Computed values

| formula | symmetry | functional | remark | alloy formation energy referenced to the P43212 phases of germanium and silicon [meV atom⁻¹] |
|---|---|---|---|---|
| SiGe | P21 | AM05 | doubtful: it includes the strain energy of another functional's geometry | 31.91 |